{"compound": "Al4PSbAs2", "space_group": "#8", "method": "PBE", "remark": "doubtful", "electron effective mass [m_e]": 0.34}
{"compound": "Al2O3", "space_group": "#148", "system": "V_Al^0 (site 1 of 3), periodic cell with 40 atoms", "method": "LDA", "net spin moment of the cell [μB]": 3, "largest spin moment on one atom [μB]": 0.367}